Calculated properties

Task: estimate the PET-OMAD-S (machine-learned potential) result for Ag2CdGeSSe3 [P1].
Answer: ΔHf -0.3 eV atom⁻¹

Q: What does DFT (PBEsol) give for Sn2Si5C4Ge3 [R3m] (at 1 GPa)?
A: The V/N is 16 A^3/atom.